- PtLiRbF6 in P312, #149: TASK (remark: doubtful) reciprocal of the direction-averaged inverse hole effective mass 8.279 m0
- Co2BaGe2 in I4/mmm, #139: LDA electronic density of states near the Fermi level (within about 0.2 eV) 0.411 states/eV per atom
- In4ZnMgSe8 in R3m, #160: HSE06 computed bandgap energy 0.7 eV
- CdMgB4 in Cm, #8: r2SCAN formation enthalpy 0.2 eV/atom